Calculated properties

[r2SCAN on r2SCAN+rVV10 geometries] hydrogen-passivated Si(100)-2×1 surface with a single H on every dimer atom, Si atom (bonded to 3 H) of intact adsorbed SiH2, adsorbate coverage of 0.85 per nm² (remark: at best metastable, as a reacted form is lower): Bader charge of Si (ground state) = 1.44 e, Bader charge of Si (with the core hole, counting its charge) = 1.01 e, adsorbate's gain of Bader electrons with the core hole (which overstates the charge transfer) = 0.41
[r2SCAN on r2SCAN+rVV10 geometries] α-quartz SiO2(0001) with a geminal silanol density of 9.7 nm⁻², surface Si atom (bonded to 4 O; 1.0 Å below the surface's top heavy atom; one of 7 alike): Bader charge of Si (ground state) = 3.22 e, Bader charge of Si (with the core hole, counting its charge) = 3.48 e